We ran r²SCAN on RhSb2 [P21/c] (remark: without LO-TO splitting) and found that its highest-frequency Γ mode without LO–TO splitting is 232 1/cm.